DFT results

Compound & Space group & Theory & Theoretical VBM–CBM gap [eV] \\
\hline
EuAlGe & P-6m2 & r²SCAN & 0.0 \\